First-principles data

* Si4CSn3 in R3m, at 2 GPa: r2SCAN electronic DOS in a window of about ±0.2 eV centered on the Fermi energy 0.145 states/eV per atom
* Ni₆Al₅Si in Cmmm: SevenNet-l3i5 (machine-learned potential) shear modulus (VRH average) 36.91 GPa, polycrystalline Young's modulus (Hill) 103.2 GPa, Poisson's ratio νH in the Hill approximation 0.398, longitudinal sound speed in the polycrystalline material 6.034 km s⁻¹, aggregate shear-wave velocity VS 2.480 km s⁻¹, Debye temperature from elastic constants 366.2 K
* W₅Ge₃ in I4/mcm, -2% biaxial strain in the (001) plane: MACE-MPA-0 (machine-learned potential) strain energy 20.17 meV atom⁻¹, mean in-plane normal stress in the tension-positive convention -11.53 GPa
* Mo₃As in Pm3̄n, on the lattice of Cr3As: PBEsol electronic DOS in a window of about ±0.2 eV centered on the Fermi energy 0.462 states/eV per atom